r2SCAN+rVV10 run on surface-fluorinated monoclinic HfO₂(001) bearing 7.6 bridging fluorine atoms per square nanometer, F atom (bonded to C, and to Hf of the surface) of intact adsorbed CHF3, surface concentration Γ = 0.95 nm⁻² (remark: one of several forms of this termination; the surface is metastable, as it has a lower form) finished: bond distance R(F–C) = 1.41 angstrom, adsorbate–surface F–Hf bond length = 2.39 angstrom, z coordinate relative to the highest non-hydrogen atom of the slab without adsorbate = 1.1 angstrom